Computed values

Q: What does PBEsol+DMFT give for a (100) slab of orthorhombic La2Cu2O5 [Pbam] (film 8.1 angstroms in thickness)?
A: The calculated band-gap energy is 0.00 eV.

Task: estimate the r²SCAN result for the (010) surface of Mg2AgInS4 [Cm] (6.1 Å film).
Answer: calculated band-gap energy 1.35 eV

Q: What does r2SCAN+D3(BJ)-ATM give for Na2Li2CaBi2 [R-3m]?
A: The calculated band-gap energy is 1.04 eV.

Task: estimate the LDA result for monoclinic In8BiAs9 [Cm] (middle dopant pair) (remark: doubtful: it includes the strain energy of another functional's geometry).
Answer: defect pairing energy (negative when pairing is favourable) -0.037 eV

Q: What does PBEsol give for Ta3WCo6 [P1]?
A: The mean density of states in a window of roughly ±0.4 eV centred on EF is 0.889 states/eV per atom and the enthalpy of mixing ΔH_mix from the Fdd2 end members Ta2Co3 and W2Co3 is -2.169 meV/atom.

Task: estimate the rev-vdW-DF2 result for the point defect Ag(Al) in tetragonal Pt2CuAl [P4/mmm] (site fraction 1/8).
Answer: mean density of states in a window of roughly ±0.4 eV centred on EF 0.269 states/eV per atom

Task: estimate the PBEsol result for the point defect N(O) in rhombohedral Sr3ScCrO6 [R-3c] (site fraction 1/24) (remark: not the ground state).
Answer: net μ_spin per cell 11 Bohr magnetons and largest local magnetic moment (spin contribution) 2.357 Bohr magnetons

Task: estimate the rVV10 result for the neutral point defect Vac(Se) (site 3 of 7) in monoclinic ordered HfS0.25Se1.75 [Pm] (supercell size: 24 atoms, reference: pure elements) (remark: doubtful).
Answer: energy of formation 3.70 eV

Q: What does r²SCAN give for rhombohedral Sr2La2CoTe2O12 [R-3] (remark: doubtful: two programs disagree under PBEsol)?
A: The largest local magnetic moment (spin contribution) is 2.632 Bohr magnetons.

Q: What does r²SCAN give for the point defect La(Zr) in reidite (ZrSiO4) [I41/a] (site fraction 1/4)?
A: The a-axis length is 4.798 angstrom, the length of lattice vector c is 10.97 angstrom, the average distance from the dopant site to its 8 nearest neighbors is 2.429 angstrom and the lattice volume change on a per-atom basis is 6.757 %.

Q: What does HSE06 give for monoclinic Cs2PaF7 [C2/c]?
A: The calculated smallest valence-to-conduction band gap at the same k-point is 6.515 eV.

Q: What does r²SCAN give for tetragonal CdZnSnPbAs4 [I-4]?
A: The theoretical density is 6.052 g/cm^3, the average nearest-neighbor distance is 2.551 angstrom, the a-axis length is 6.025 angstrom, the length of lattice vector c is 12.15 angstrom, the average distance between Sn and its 4 nearest neighbours is 2.637 angstrom and the average distance between Pb and its 4 nearest neighbours is 2.712 angstrom.

Task: estimate the LDA result for monoclinic La2ZnO4 [C2/m] (remark: doubtful: it includes the strain energy of another functional's geometry).
Answer: formation enthalpy -3.02 eV/atom

Task: estimate the LDA result for the point defect Y(La) in tetragonal CaLa2Pd3 [P4/mmm] (site fraction 1/8).
Answer: mean density of states in a window of roughly ±0.4 eV centred on EF 0.645 states/eV per atom

Q: What does SevenNet-l3i5 (machine-learned potential) give for Mo2CoRh3Cu2 [C222]?
A: The isotropic aggregate VS is 2.123 km/s and the Debye temperature (elastic) is 300.1 K.

Q: What does HSE06 give for a (001) slab of orthorhombic Sc3GeTe2 [Fddd] (film 6.0 angstroms in thickness)?
A: The calculated band-gap energy is 0.00 eV.

Q: What does PBEsol give for a (110) slab of tetragonal CrTiCN [P4mm] (film 10.4 angstroms in thickness) (remark: doubtful)?
A: The surface energy per unit area is 1.31 J/m2.

Q: What does r²SCAN give for rhombohedral Hf4Ti3N7 [R3m]?
A: The mean density of states in a window of roughly ±0.4 eV centred on EF is 0.352 states/eV per atom.

Task: estimate the r2SCAN+D3(BJ)-ATM result for the neutral point defect As(Al) (site 1 of 2) in trigonal ordered Ga0.75Al0.25As0.125Sb0.875 [P3m1] (supercell size: 48 atoms, reference: pure elements) (remark: doubtful: it includes the strain energy of another functional's geometry).
Answer: energy of formation 1.67 eV

Q: What does PBEsol give for the (11-20) surface of HgZn3S4 [P3m1] (5.8 Å film)?
A: The calculated smallest valence-to-conduction band gap at the same k-point is 2.102 eV.

Q: What does r2SCAN+SOC give for the (010) surface of VRh5 [Cmmm] (16.9 Å film) (remark: doubtful: it includes the strain energy of another functional's geometry)?
A: The surface energy per unit area is 2.33 J/m2.

Task: estimate the PBEsol+DMFT result for rhombohedral Na2MgCoF6 [R3].
Answer: largest lasting magnetic moment of any d shell in the paramagnetic regime 2.929 Bohr magnetons and maximum instantaneous local moment of a d shell 2.941 Bohr magnetons

Task: estimate the HSE06 result for GaAl2In2BP6 [Cm].
Answer: formation enthalpy -0.36 eV/atom

Task: estimate the HSE06 result for the point defect Mg(Mn) (site 1 of 2) in rhombohedral BiInMn2O6 [R3] (site fraction 1/8).
Answer: calculated E_gap (HOMO-LUMO) 0.000 eV, net μ_spin per cell 27 Bohr magnetons and largest local magnetic moment (spin contribution) 4.350 Bohr magnetons